Calculated properties

| formula | space group | experimental value | method | remark | computed bandgap [eV] |
|---|---|---|---|---|---|
| KMn6(P3O10)(P2O7)2 | P21/m | - | HSE06 | - | 5.37 |
| intermetallic In5Ga6 | C2/m | - | r2SCAN | - | 0.00 |
| ruthenium iridium sulfide (RuIrS4) | P21/c | - | HSE06 | - | 0.00 |
| dysprosium phosphide (DyP) | Fm-3m | - | HSE06 | 4f levels left out | 0.00 |
| barium gallium nitride (BaGaN) | Cmcm | - | HSE06 | - | 0.00 |
| Cu3P8S6Cl3 | Pnma | - | HSE06 | - | 2.95 |
| La2Cu2O2TeS | P4mm | - | HSE06 | - | 2.30 |
| sodium gold thorium selenide (NaAuThSe3) | Cmcm | - | HSE06 | - | 2.11 |
| lead niobium sulfide (PbNb3S6) | P63/mcm | - | HSE06 | - | 0.00 |
| rocksalt ZnSe | - | ZnSe (phase not stated): band gap 2.83 eV (10 K) | HSE06 | - | 0.00 |
| francium potassium arsenide (Fr2KAs) | P63/mmc | - | HSE06 | - | 0.31 |
| intermetallic Ag5InSn2 | I4/mmm | - | HSE06 | - | 0.00 |